Simulation summary

Calculations on the Zn–S complex (Zn(Si)–S(Si)) in silicon (charge +1, spin 1/2, about Cs symmetry, nucleus: Si with 3 Si at 2.33 to 2.35 Å and 1 Zn at 2.34 Å, 3.97 Å from the atom with the most spin) with HSE (remark: probably depends on the cell's size; rough, as it's sensitive to the k-mesh; the isotropic part lacks core polarization) yield a weakest principal silicon-29 hyperfine coupling of 8.88 MHz, a ²⁹Si A-tensor principal component of second-largest magnitude of 12.2 MHz and a silicon-29 hyperfine interaction along the principal axis of strongest coupling of 13.1 MHz.

With r2SCAN+rVV10, we obtain for a regular Si-Si bond near the interface of SiO2 on relaxed Si0.5Ge0.5(001) (0.7 Å into the Si0.5Ge0.5 from interface 2, total charge 0, reaction: Si-Si + HF → Si-F + H-Si) (remark: one path at one site in one model; not checked against measurements) a forward reaction barrier of 1.50 eV, a reverse energy barrier of 1.71 eV and an EFS − EIS of -0.21 eV.

Calculations on the gas-phase reaction YCp2(SiH3) → YCp2 + SiH3 with a collision-limit estimate on ωB97M-V//PBE0-D3(BJ) (remark: not checked against measurements) yield a log10 of the upper limit to the high-pressure-limit rate constant (s⁻¹) at 200 °C of -13.6.

With HSE, we obtain for an O vacancy complexed with added fluorine near the interface of a Si4O5N2 film with its Si(001) substrate (4.7 Å into the amorphous Si4O5N2 from interface 1) (remark: one site in one model) a net spin moment, q = +1 of 0.00 μ_B, a nearest-neighbor distance of the F atom, to Si, charge state +1 of 1.591 Å and an IAO-based partial atomic charge on F at total charge +1 of -0.55 e.

With HSE, we obtain for Os on Al's site in alpha-Al2O3 in R-3c (charge +3, spin 1, about C1 symmetry, nucleus: O with 3 Al at 1.92 to 2.13 Å and 1 Os at 1.96 Å, 1.96 Å from the atom with the most spin) a ¹⁷O principal hyperfine coupling constant (smallest in magnitude) of -3.99 MHz, an intermediate-magnitude principal value of the ¹⁷O hyperfine tensor of 5.29 MHz, an oxygen-17 hyperfine interaction tensor eigenvalue farthest from zero of -11.5 MHz and an A_iso^core(¹⁷O) of 5.29 MHz.

With HSE06+D3(BJ), we obtain for the H interstitial near the amorphous HfO2/monolayer WS2 interface (0.4 Å into the monolayer WS2 from interface 1, bonded to 1 O at charge +1, bonded to 1 Hf at charge -1, Fermi level at the VBM of monolayer WS2, against H2 molecules) (remark: one site in one model; not checked against measurements) a formation energy, charge state +1 of -2.14 eV and a formation energy, charge state 0 of 1.84 eV.

With PBEsol on HSE06 geometries, we obtain for Si on Al's site next to a vacancy of N in wurtzite AlN in P63mc (charge +1, spin 1/2, about Cs symmetry, nucleus: Si with 3 N at 1.79 to 1.80 Å, part of the defect and with the most spin) an integrated spin magnetization in the atom's Voronoi volume of 0.317 electrons.

With HSE, we obtain for an O vacancy with added NH near the a-Al2O3/a-InGaZnO4 interface (0.7 Å into the amorphous InGaZnO4 from interface 2) (remark: one site in one model; a metastable level; the passivant doesn't stay bonded at the defect; includes a wider rearrangement of the stack; an unsure charge correction; this method missed its lab check) a +6/+4 CTL referenced to the VBM of amorphous InGaZnO4 of 1.40 eV.

With HSE, we obtain for oxygen vacancy in amorphous mixed In–Hf oxide, metal ratio In:Hf = 5:1 (mean over 3 sites with 2 In + 1 Hf around the O site, Fermi level at the conduction band minimum, against ½O2) (remark: a learned potential made the glass; not checked against measurements) a formation energy of the defect in the +2 charge state of 2.34 eV.

With r2SCAN ΔSCF on r2SCAN+rVV10 geometries, we obtain for a C atom (in C2H6Al; bonded to 3 H and Al; one of 2 alike) of the adsorbed product of the step O-H* + AlMe3 → O-AlMe2* + CH4 on Ge(100)-2×1 surface saturated with H–Ge–Ge–OH dimers, all oriented the same way within a row (coverage 0.78 per nm²) (remark: its lab check passed, but had no case like this; the product may have lower forms) a C 1s binding energy (referenced to the vacuum level of the adsorbate-free surface, calibrated to one measured line) of 287.73 eV.

Calculations on a V_O–2H complex near the HfO2/Ge(001) interface (0.4 Å into the amorphous HfO2 from interface 1, the upper (001) face of Ge against HfO2) with HISS (remark: one site in one model; one charge is only metastable; the passivant doesn't stay bonded at the defect; includes a wider rearrangement of the stack; an unsure charge correction; the same calculation in HSE06 missed its lab check) yield a thermodynamic transition level ε(+4/+3) relative to the Ge valence band maximum of -0.09 eV and a thermodynamic transition level ε(+4/+2) relative to the Ge valence band maximum of -0.19 eV.

With r2SCAN+rVV10, we obtain for the reaction Ge-O + NH3 → Ge-NH2 + H-O of one molecule with one Ge-O bond in non-crystalline GeO2 (at one 1.76 Å bond picked for a low product, with the attacked Ge bonded to 4 O, and the leaving O to 2 Ge at an angle of 142° to the bond, at the transition state) (remark: a learned potential made the glass) an imag. freq. (rest of host fixed) of 87 1/cm, an interatomic distance from the attacked Ge center to the leaving-group O of 2.47 Å, a separation between the Ge under attack and the incoming molecule's N of 1.92 Å, a distance between the N of the molecule and the transferred H of 1.08 Å and a distance between the leaving-group oxygen and the transferring hydrogen of 1.53 Å.

Calculations on Nb at an interstitial site (Nb(i)) in titanium nitride in Fm-3m, no. 225 with optB86b-vdW on r2SCAN geometries (remark: not checked against measurements; it pushes an atom of Ti off its site) yield a heat of solution of Nb from bulk niobium of 9.88 eV.

With HSE06-D3(BJ) on r2SCAN+rVV10 geometries, we obtain for one CO molecule on free-standing graphene with a six-atom hole (one ring) (remark: r2SCAN+rVV10 missed its lab check on the few such cases measured; the molecule can also react with the sheet) a ΔE_ads in the physisorption well (negative when bound) of -0.153 eV.

With harmonic transition-state theory on optB88-vdW//rev-vdW-DF2, we obtain for the surface reaction Ta(N(CH3)2)4(NH3)* → Ta(N(CH3)2)3(NH3)* + N(CH3)2* on ε-TaN(10-11) with N termination (remark: the same calculation in rev-vdW-DF2 missed its lab check on barriers) a log10 of the forward rate constant in s⁻¹ at 200 °C of 11.1, a log10 of the forward rate constant in s⁻¹ at 300 °C of 11.6, a log10 of the forward rate constant in s⁻¹ at 400 °C of 12.0 and a log10 kb (s⁻¹ per site, unit coverages) at 300 °C of -9.3.

Calculations on a Be-for-Al substitution (Be(Al)) in purple plague in Fm-3m, no. 225 (rich limits set by the pure elements or spontaneous vacancies, ignoring other compounds) with PBEsol on r2SCAN geometries (remark: not checked against measurements) yield a heat of solution of bulk beryllium at the Au-rich limit of 0.25 eV and a heat of solution of bulk beryllium at the Al-rich limit of 0.93 eV.

With r2SCAN+rVV10, we obtain for polar orthorhombic (Pca21) Hf0.5Zr0.5O2 with La on 12.5% of the cation sites and compensating vacancies on 3.12% of the O sites (clamped to the polar phase's (111) plane at +2% biaxial strain, in its own lowest orientation, one quasi-random Hf14Zr14La4O62 cell) (remark: not checked against measurements; the polar phase is strongly distorted; the best-oriented polar phase is strongly distorted) a ΔE vs. polar Pca21 film of -3.1 meV per formula unit.

With HSE06 (partly with r2SCAN force constants) + T-matrix and Boltzmann transport, we obtain for Mg at an interstitial site (Mg(i)) in m-hafnia (charge +2, no free-carrier scattering, 1e20 defects/cm³, averaged over directions) (remark: the same calculation in r2SCAN missed its lab check on dopants that give free carriers; the defect's scattering is probably a little low; the host's anharmonic force constants fit less well than usual) a lattice thermal conductivity at room temperature with defect scattering from force-constant changes only (defect mass neglected) of 10.8 W/(m·K).

With r²SCAN, we obtain for monoclinic Hf0.5Zr0.5O2, space group P21/c (clamped to the polar phase's (101) plane at -3% biaxial strain, in its own lowest orientation, one quasi-random Hf16Zr16O64 cell) (remark: not checked against measurements; the monoclinic phase is strongly distorted) a ΔE vs. polar Pca21 film of -23.0 meV per formula unit.

Calculations on InAlP2 (space group P-4m2) with 12.5% of the In atoms replaced by Si (1.4×10²¹ cm⁻³) (ordered alloy, periodic array of neutral dopants, at the undoped r2SCAN lattice, no spin-orbit coupling) with r²SCAN (remark: the same calculation in HSE06 missed its lab check) yield a conductivity effective mass along c (pristine host, rigid-band model, same electron density) of 0.370 m_0 and a rigid-band optical mass m*_opt perpendicular to c of the undoped crystal at matched electron density of 0.497 m_0.

Calculations on the elementary step Si3H8* → SiH3SiHSiH3* + H* on CoSi2(111) (Si termination) with acac pre-adsorbed at 3.4 per nm² (1.49 nm² cell, acac: acetylacetonate) with rev-vdW-DF2 (remark: the layer has a lower arrangement that the search missed; the barrier may be too high, as the path starts above the reactants' lowest state; the surface itself rearranges; the layer rearranges into a higher form than its reference, and a lower one may exist; the barrier may be too low, as DFT didn't follow the whole path) yield a Si–H distance in the transition state, breaking bond of 1.82 Å, a magnitude of the imaginary frequency at the transition state in the rigid-slab approximation of 236 1/cm, a net Bader charge of the adsorbate at the transition state of -0.61 e and a ZPE difference between transition state and initial state of -0.11 eV.

Calculations on the reaction Fe(HCOO)* + HCOOH(g) → Fe(HCOO)2* + H* (on O) at a top Fe atom (originally bonded to 5 O) on bare α-Fe2O3(01-12) (1.35 nm² cell) with rev-vdW-DF2//r2SCAN+rVV10 (remark: not checked against measurements; a state may be metastable) yield a ligand uptake energy (negative = exothermic) of -1.11 eV.

Calculations on an F atom (bonded to Ga of the surface; F-surface Ga 1.74 Å) of reacted NF3 (split into N2 (with N from the slab, on Ga) and 3 × F (on Ga)) on bare GaN(10-10) (coverage 1.01 per nm²) with r2SCAN ΔSCF on r2SCAN+rVV10 geometries (remark: not checked against measurements; other products may be lower) yield a F 1s binding energy minus that of F bonded to N in gaseous NF3 of -5.75 eV, an initial-state contribution to the F 1s core-level shift relative to F bonded to N in gas-phase NF3 of -3.89 eV and a final-state relaxation contribution to the F 1s chemical shift from fluorine bonded to nitrogen in the free NF3 molecule of -1.86 eV.

With transition-state theory with Eckart tunneling on r2SCAN-D4//ωB97X-D3(BJ), we obtain for the gas-phase abstraction Ti(CH3)2Cp2 + NH2 → Ti(CH2)(CH3)Cp2 + NH3 (remark: not checked against measurements) a common logarithm of the high-pressure limiting rate coefficient in cm³ molecule⁻¹ s⁻¹ at 100 °C of -12.8, a common logarithm of the high-pressure limiting rate coefficient in cm³ molecule⁻¹ s⁻¹ at 200 °C of -12.8, a common logarithm of the high-pressure limiting rate coefficient in cm³ molecule⁻¹ s⁻¹ at 300 °C of -12.8 and a common logarithm of the high-pressure limiting rate coefficient in cm³ molecule⁻¹ s⁻¹ at 400 °C of -12.8.

With r²SCAN, we obtain for an O atom (bonded to 1 In and 2 Ga; 3.49 Å from the defect) at interstitial H (charge +1; as a hydroxyl; nearest metals Ga at 2.5 Å, In at 2.7 Å, In at 2.7 Å, Ga at 2.8 Å and In at 3.1 Å) in indium gallium oxide (amorphous, 1 In per 1 Ga) (remark: not checked against measurements; a learned potential made the glass; without the cell's charged background, about 0.2 eV higher per unit of positive charge; with the core hole its sign may differ) an initial-state O 1s core-level binding energy shift relative to the O average in the defect-free film of 0.26 eV and an initial-state O 1s core-level shift (CLS) from the same atom's binding energy in the pristine structure of 0.39 eV.

With GGA-PBEsol, we obtain for B atoms dispersed at random in the lattice interstices of ruthenium aluminide in Pm-3m, no. 221 (11.8 per 100 lattice sites) a density of 7.55 g/cm3 and a relative volume difference from the pristine crystal with the same number of sites (uncertain by 0.5 percentage points or more) of 8.9 %.

Calculations on the band of the N-H stretch of NH bonded to three Ru (one mode per cell) at the reacting site after the step NH2* → NH* + H* (earlier: NH2 is adsorbed alone) on adsorbate-free Ru(0001) (1.0 nm² cell) with GGA-PBEsol (remark: such values missed their lab check in r2SCAN+rVV10; the product may have lower forms) yield a harmonic frequency of 3367 1/cm.

Calculations on the reaction Ir(hfac)(CO)2* → Ir(CO)2* + hfac* on Ir(211) precovered with 5.5 H per nm² (1.82 nm² cell, hfac: hexafluoroacetylacetonate) with harmonic transition-state theory on rev-vdW-DF2 (remark: this method missed its lab check on clean surfaces' barriers; may be too fast, as any rise to the separated fragments isn't counted) yield a log10 of the forward rate constant in s⁻¹ at 200 °C of 10.3, a log10 of the forward rate constant in s⁻¹ at 300 °C of 10.8, a log10 of the forward rate constant in s⁻¹ at 400 °C of 11.2 and a decadic logarithm of the reactive sticking coefficient at 300 °C in the absence of blocking by the layer of 0.0.

Calculations on an O atom (bonded to 3 Ga at 1.86 to 1.98 Å) in amorphous Ga2O3 (a-Ga2O3) (defect-free, quenched sample 8) with LAK on r2SCAN geometries (remark: such values missed their lab check; a learned potential made the glass) yield a ¹⁷O NMR quadrupolar coupling parameter C_Q of 3.91 MHz.

Calculations on the reaction Ti-O + HCl → Ti-Cl + H-O of one molecule with one Ti-O bond in non-crystalline TiO2 (at one 1.92 Å bond picked for a low transition state, with the attacked Ti bonded to 5 O, and the leaving O to 3 Ti at angles of 101° and 131° to the bond) with r2SCAN+rVV10 (remark: a learned potential made the glass; other bonds change too; the attacked bond doesn't fully break) yield a ΔE_ZPE for the reaction (starting from the free gas and the empty glass) of 0.16 eV.

Calculations on gaseous SnO (name: tin monoxide) with binary-encounter-Bethe (BEB) theory on G0W0 levels//ωB97X-D3(BJ) (remark: not checked against measurements) yield a peak position of the electron-impact ionization cross section of 66 eV.

With r²SCAN, we obtain for vacancy-mediated migration of Cu in rhodium aluminide in Pm-3m, no. 221 (on Al's site, paired with a vacancy of Al, rich limits set by the pure elements or spontaneous vacancies, ignoring other compounds) (remark: this method missed its lab check; diffusion in real samples may be far faster) a Rh-rich activation energy for diffusion via equilibrium vacancies of 2.52 eV and an Al-rich activation energy for diffusion via equilibrium vacancies of 4.30 eV.